formula  symmetry  case  theory  result
KCsSiAs₂  C2/m, no. 12  -  DFT-HSE06  computed band gap 1.59 eV
gamma-MoC  -  (101̄0) facet  DFT (LDA)  surface energy 3.43 J/m²
SiH₂P₂O₈  P1, no. 1  -  r²SCAN+rVV10  formation energy -2.23 eV per atom
AlGa₂Nb  I4̄m2, no. 119  (112) facet  DFT-r2SCAN  adsorption energy of whole CH4 in r2SCAN -0.16 eV
BeCsSiH₅  Pnnm, no. 58  -  DFT-r2SCAN  computed least direct gap 3.68 eV
RhSb  Pnma  (011) surface  DFT-r2SCAN  work function 4.66 eV
OsRu₂MgSi₄  P1̄, no. 2  -  r²SCAN+rVV10  net magnetic moment 0.00 μB per atom
Cd₃Ni₂Ge  Fd3̄m, no. 227  -  r²SCAN+rVV10  volume 15.4 Å³ per atom
CoTaSi  Pnma, no. 62  -  DFT-r2SCAN  root-mean-square Fermi velocity 2.23 10⁵ m/s; plasma frequency along a 1.18 eV; plasma frequency along b 1.74 eV; plasma frequency along c 1.46 eV
ReMnO₅  P1̄, no. 2  -  DFT-r2SCAN  net magnetic moment 0.00 μB per atom
pre-perovskite TiPbO₃  I4/m, no. 87  -  DFT-HSE06  energy of the cheapest swap of two unlike atoms 1.82 eV
Tl4Ca8FeTiTa10O39  P1  -  DFT-HSE06  computed band gap 1.84 eV